Calculated properties

| Crystal | Space group | Case | Theory | Remark | Result |
|---|---|---|---|---|---|
| InNaTe2 | I4/mcm | - | HSE06+D3 | - | computed smallest direct band-gap energy Eg,dir 1.52 eV; computed band gap with SOC 1.19 eV; D_calc 5.72 g/cc; energy relative to competing phases -35 meV atom⁻¹ |
| Al3ScN4 | Cm | interstitial beryllium atom (Be_i) | DFT (r2SCAN) | - | Be binding energy (one added atom) -3.41 eV; effective volume of one added beryllium atom 6.6 Å3; change in the cell's net magnetic moment due to a single beryllium interstitial 0.00 μB |
| Bi2O2Te | I4/mmm | (100) surface | DFT (r2SCAN) | on (100), O next to Bi, H to O | Ea(H2O* dissociation, r2SCAN) 0.35 eV; ETS for H2O dissociation in r2SCAN -0.242 eV; r²SCAN co-adsorption energy of adjacent H2O fragments -0.37 eV |
| AlCdCuTe3 | C2221 | (011) face | r²SCAN+rVV10 | - | surface energy γ 0.46 J m⁻² |
| RbInTe2 | I4/mcm | - | hybrid DFT (HSE06) | - | computed VBM–CBM gap 1.84 eV |
| NbCoO4 | C2/m | (001) face | the study of adsorption in HSE06+D4 (starting from r²SCAN's structures) | - | HSE06-D4 adsorption energy of H2O -1.15 eV; HSE06-D4 adsorption energy of NH3 -1.59 eV; E_ads(H2O) − E_ads(NH3) (HSE06+D4) 0.45 eV |
| SrIn2S4 (strontium indium sulfide) | Pnma | (201) face | r²SCAN+rVV10 | - | surface energy γ 0.79 J m⁻² |
| Sn5Te4Se | R-3m | (10-14) face | r²SCAN+rVV10 | - | surface energy γ 0.37 J m⁻² |